DFT results

1. clean GaN(10-10), ordered monolayer of the thiol C12H10S (R-SH → RS* + H*, R = biphenyl-4-yl, H* on a surface anion), coverage 4.06 molecules nm⁻², 2 per surface cell: rev-vdW-DF2 (remark: not checked against measurements) monolayer formation energy per molecule from the uncoated substrate and the vapor (negative values favorable) -3.34 eV, reaction energy per unit area relative to the uncoated surface and gas-phase molecules (negative = favorable) -13.6 eV/nm²
2. monoclinic zirconium oxide, Sc-for-Zr substitution (ScZr), spin-polarized, total moment 1 μB at charge state 0 and 0 μB at charge state -1: HISS (remark: the same atoms are lower as another defect; the host also self-traps holes; such values missed their lab check) E_abs for hole photoemission to the valence band from q = 0 (vertical) 2.64 eV
3. the product complex of the gas-phase ligand exchange NiH(tmeda)Cl + AlH3 → NiH2(tmeda) + AlH2Cl, triplet; tmeda: tetramethylethylenediamine: ωB97X-V Al–Cl separation for the bond created by the reaction 2.17 Å, Al-Cl Mayer bond order (bond formed by the reaction) 0.95
4. monoclinic hafnium dioxide, pair made of a W-for-Hf substitution and an O vacancy (WHf–VO), O site in a shell of 3 Hf, mean radius 2.08 Å, charge states +3 and +2 with net moments of 1 μB and 2 μB respectively: r2SCAN meta-GGA (remark: the spin is unsure; the pair isn't bound at some charges; the host also self-traps holes; such values missed their lab check) photoluminescence linewidth at 0 K for recombination of a valence-band hole with the defect in charge state +2 0.51 eV
5. uncovered (111) face of copper, adsorbed product of the step B2H6 → H* + B2H5* (B2H6 dissociates at its B-H bond), surface concentration Γ = 1.14 nm⁻²: r²SCAN on r²SCAN+rVV10 geometries (remark: the product may have lower forms) Φ (with adsorbate) 4.74 eV
6. a-Si4O5N2, reaction Si-N + HCl → Si-Cl + H-N of one molecule with one Si-N bond, reaction at one 1.84 Å bond selected for a low product state, where the attacked Si has 3 O and 1 N ligands and the departing N binds 3 Si at 110° and 142° to that bond: PBE0-D3(BJ) on r²SCAN+rVV10 geometries (remark: the same calculation in r2SCAN+rVV10 missed its lab check on reaction energies; a learned potential made the glass) energy of reaction from the separated gas molecule and glass, negative when energetically favored -1.79 eV
7. zincblende gallium(III) phosphide, Sn-for-P substitution (SnP), spin-polarized, total moment 2 μB at charge state +1 and 1 μB at charge state 0: DD-r²SCAN (remark: the spin is unsure; from an extrapolated curve; such barriers missed their lab check, and real ones can be far lower) classical barrier for hole capture at charge state 0 (configuration-coordinate diagram) 0.03 eV
8. otherwise H-covered Si(110), those unreacted Si-H bonds that were held in place (7 per cell) around the step AsH3(g) → AsH2* + H* (at two bonded surface atoms (bare Ge and bare Ge)), 1.3 nm² cell: finite-field PBEsol (remark: not checked against measurements; the product may have lower forms; each bond is taken as a local mode) total integrated IR intensity of their stretching bands after the step (out-of-plane polarization) 41 km/mol
9. amorphous In-Ga oxide (In:Ga = 3:1), In atom (bonded to 5 O; 3.85 Å from the defect) at interstitial H (charge -1; as H on metal; nearest metals In at 1.9 Å, In at 2.0 Å, Ga at 2.7 Å, In at 3.2 Å and In at 3.2 Å): LAK on r²SCAN geometries (remark: such values missed their lab check, which had only other elements; a learned potential made the glass; usually not the lowest form at this charge; includes a lasting rearrangement of the glass; the sign means little, as η is near 1) indium-115 quadrupolar coupling C_Q -165 MHz
10. intermediate in the aqueous oxidation of the Si-Ge bond of SiH(OH)2-GeH3 (a cluster model of SiGe) by H2O2 with NH3, 3 further explicit waters, etchant at 1 mol/L, its parts already together, multistep oxidation; at this point: adduct: B3LYP-D4/C-PCM Si–Ge distance to the leaving group 2.424 Å
11. hexagonal Os (osmium) (P63/mmc, No. 194), N diffusing interstitially, fastest direction: [001]: RPBE + harmonic transition-state theory on rescaled r²SCAN geometries and vibrations (remark: the same calculation in r2SCAN missed its lab check on diffusivities; reaching this path from the most stable site may cost more) log₁₀ D (D in m²/s) at 100 °C -21.2, log₁₀ D (D in m²/s) at 400 °C -14.6, log₁₀ D (D in m²/s) at 800 °C -11.5, effective activation energy of diffusivity, −kB d(ln D)/d(1/T), at 400 °C 1.10 eV, common logarithm of the diffusion frequency factor D₀ in m²/s at 400 °C -6.4
12. the gas-phase ligand exchange Hf(N(CH3)2)3Cp + Al(CH3)3 → Hf(N(CH3)2)2(CH3)Cp + Al(N(CH3)2)(CH3)2: r²SCAN-D4//ωB97X-D3(BJ) (remark: not checked against measurements; the saddle lies below the separated products; part of the path wasn't followed, so the barrier may be higher) singlet TS enthalpy at 298 K with respect to the isolated reactants -15.8 kJ mol⁻¹